Computed values

formula	space group	case	theory	result
Sc2Ni2Sn	P4/mbm	-	GGA-PBE	bulk modulus 103 GPa
Ta2Os3Ir3	P63/mmc	-	GGA-PBE	density 20.72 g/cm³; energy above competing phases 8 meV/atom; cohesive energy 8.34 eV/atom; states at Fermi level 0.74 per eV per atom
KPtO2	P2/m	-	r²SCAN+rVV10	density 7.84 g/cm³; energy above competing phases -5 meV/atom; cohesive energy 4.27 eV/atom
TlCuF3	Pm-3m	-	r²SCAN	volume 13.7 Å³/atom
GdCoO2	R-3m	-	GGA-PBE	largest atomic moment 6.78 μB; magnetisation 0.00 T; lead of parallel spins over the best other order -12 meV per magnetic atom
Ba4CuO5	P21/m	-	r²SCAN	density 5.42 g/cm³; energy above competing phases 45 meV/atom; cohesive energy 5.00 eV/atom
CaMn4O5	R-3m	-	r²SCAN+U	net magnetic moment 0.00 μB/atom
CuBe	Pm-3m	wavelength: 633, thickness: 10	r²SCAN+rVV10, from the optical spectrum	plasma energy of the free electrons 9.75 eV